1. F6LiRb2Sc (Fm-3m): GGA-PBE theoretical bandgap energy 6.79 eV
2. VO (P-62m): HSE06 theoretical bandgap energy 1.50 eV
3. O4SSr (P2_1/m): GGA-PBE theoretical bandgap energy 5.67 eV
4. BeGa2Ni (P4mm): r²SCAN theoretical bandgap energy 0.00 eV
5. AsEuTe (Pnma): GGA-PBE theoretical bandgap energy 0.00 eV
6. NiO3Pd (R-3): HSE06 theoretical bandgap energy 2.61 eV
7. Cu4SiAs2P6 (C2/c): HSE06 theoretical bandgap energy 1.74 eV
8. SrSO3 (R3m): DD-r2SCANH with spin-orbit coupling theoretical bandgap energy 6.16 eV